First-principles data

HSE06 ΔSCF run on nitrided SiO2 on Si(110), Si atom (bonded to 4 O at 1.62 to 1.66 Å; 4.8 Å into the amorphous SiO2 from the interface) in a stack (remark: atoms' shifts narrowly missed their lab check; one small model of the interface; the frozen core made Si's shifts 12% too large in test molecules; includes this model's interface dipole) finished: Si 2p core-electron binding energy shift (ΔCEBE), with the average inside the silicon set to zero = 4.00 eV
r²SCAN ΔSCF on HSE06 geometries run on HfO2/SiO2 gate stack on Si(001), Si atom (bonded to 1 O at 1.66 Å and 3 Si at 2.33 to 2.43 Å; 5.1 Å from the defect's centre; 0.5 Å into the Si from the Si/SiO2 interface at the channel's upper face) at interstitial H (charge +1; 0.9 Å into the Si from the Si/SiO2 interface at the channel's upper face) in a stack (remark: atoms' shifts narrowly missed their lab check; one small model of the interface; the frozen core made Si's shifts 12% too large in test molecules) finished: Si 2p core-level shift relative to the same atom in the defect-free structure = 0.26 eV
HSE06 ΔSCF on r²SCAN geometries run on diamond cubic Si, substitutional As atom adjacent to Cl in an interstitial position (As_Si–Cl_i), charge 0, atom: Si with 1 Cl at 2.06 Å and 3 Si at 2.32 to 2.33 Å, 2.1 Å from the defect (remark: such values missed their lab check; one k-point can split like atoms by about 0.3 eV; the frozen core may make Si's shifts 10 to 20% too large) finished: change in silicon 2p binding energy from its perfect-crystal value = 0.41 eV
HSE06 ΔSCF run on Si(001)–Si3N4 interface, Si atom (bonded to 4 Si at 2.35 to 2.38 Å; 9.3 Å into the Si from the interface) in a stack (remark: atoms' shifts narrowly missed their lab check; one small model of the interface; the frozen core made Si's shifts 12% too large in test molecules) finished: Si 2p core-electron binding energy shift (ΔCEBE), with the average inside the silicon set to zero = 0.00 eV